DFT results

ZnN6 (C2), under uniaxial strain of +3% in the [100] direction, other dimensions fixed by PBEsol => ΔE vs. the undeformed cell 1.449 meV per atom, uniaxial tensile stress (negative in compression) 1.076 GPa
ordered Sn0.25Si0.75 (R3m), ε_biax = +1.6% in the (0001) plane by r2SCAN => ΔE vs. the undeformed cell 6.501 meV per atom, average in-plane stress (tensile positive) 2.692 GPa
LaBiO2Se (P21/m), under uniaxial strain of +3% in the [001] direction, other dimensions fixed by MACE-MPA-0 (machine-learned potential) => ΔE vs. the undeformed cell 7.237 meV per atom, uniaxial tensile stress (negative in compression) 3.520 GPa
Li3YSc2S3Te3 (P31m), ε_biax = -0.8% in the (10-10) plane by PET-OMAD-S (machine-learned potential) => ΔE vs. the undeformed cell 0.881 meV per atom, average in-plane stress (tensile positive) -0.699 GPa
In2BP3 (I-4m2), -3.6% equibiaxial strain in (001), other strain components zero by PET-OMAD-S (machine-learned potential) => ΔE vs. the undeformed cell 31.90 meV per atom, average in-plane stress (tensile positive) -7.662 GPa
HfS3 (P21/m), uniaxial strain ε = -4.5% along [010] by optB88-vdW => ΔE vs. the undeformed cell 21.82 meV per atom, uniaxial tensile stress (negative in compression) -7.750 GPa
ordered WSe0.25Te1.75 (Cm), under uniaxial strain of +1.6% in the [001] direction, other dimensions fixed by rVV10 => ΔE vs. the undeformed cell 2.530 meV per atom, uniaxial tensile stress (negative in compression) 1.916 GPa
LiScSn2O6 (R3), uniaxial strain ε = +2.4% along [0001] by rigid-ion Morse (force field) => ΔE vs. the undeformed cell 4.296 meV per atom, uniaxial tensile stress (negative in compression) 5.020 GPa
GeSiC (Imm2), uniaxial strain ε = +3% along [100] by GFN1-xTB (tight binding) => ΔE vs. the undeformed cell 7.862 meV per atom, uniaxial tensile stress (negative in compression) 5.547 GPa
cubic AlSb, under uniaxial strain of -3% in the [111] direction, other dimensions fixed by PBEsol => ΔE vs. the undeformed cell 8.841 meV per atom, uniaxial tensile stress (negative in compression) -3.216 GPa
zincblende Si0.5Ge0.5, ε_biax = +1.2% in the (110) plane by PBEsol => ΔE vs. the undeformed cell 3.361 meV per atom, average in-plane stress (tensile positive) 2.161 GPa
chalcopyrite CdSiP2, under uniaxial strain of +1.5% in the [100] direction, other dimensions fixed by r2SCAN+D3(BJ) => ΔE vs. the undeformed cell 1.892 meV per atom, uniaxial tensile stress (negative in compression) 1.918 GPa
β-GaS (P63/mmc), uniaxial strain ε = +2.25% along [0001] by rev-vdW-DF2 => ΔE vs. the undeformed cell 0.722 meV per atom, uniaxial tensile stress (negative in compression) 0.645 GPa
CdMgZnSSe2 (Cc), -0.75% uniaxial strain along [010] by PBEsol => ΔE vs. the undeformed cell 0.235 meV per atom, uniaxial tensile stress (negative in compression) -0.413 GPa
chalcopyrite CuAlS2 (I-42d), ε_biax = +3% in the (110) plane by r2SCAN => ΔE vs. the undeformed cell 16.34 meV per atom, average in-plane stress (tensile positive) 4.649 GPa
zinc-blende AlAs (F-43m), +0.75% biaxial strain in the (110) plane by PET-OMat-S (machine-learned potential) => ΔE vs. the undeformed cell 1.215 meV per atom, average in-plane stress (tensile positive) 1.076 GPa